Computed values

a shorted capacitor of wurtzite Al0.67Sc0.33N (0001) between Mo(110) electrodes, 8 cation planes thick, ordered alloy with zigzag chains of the rarer cation, bcc Mo strained to fit the film, abrupt single-domain model, with 1 N removed and 1 O added for each outermost cation at its top interface by r2SCAN+rVV10 (remark: not checked against measurements) -> difference between the polarities in the two interfaces' mean electron barrier (polarized up minus down) -0.34 eV, energy difference between the polarities (polarized up minus down) -0.76 J/m², voltage on the top electrode that makes both polarities equally stable (to first order) 0.35 V